Computed values

compound  space group  theory  remark  bulk over shear modulus  longitudinal sound speed [km/s]  transverse sound speed [km/s]  mean sound speed [km/s]  Debye temperature [K]  minimum lattice thermal conductivity [W/(m K)]
Cs3RbAu2P2  Pm  r²SCAN+rVV10  -  2.75  2.37  1.17  1.32  122  0.26
TbCo3Ga2  P6/mmm  r2SCAN  metallic, and in good metals electrons carry most of the heat  2.26  4.86  2.57  2.87  348  0.92
α-potassium octahydrotriborate  -  r2SCAN  -  1.90  4.24  2.35  2.62  365  1.1
LaHo3S6  P2_1/m  r2SCAN  -  2.09  4.69  2.53  2.83  293  0.66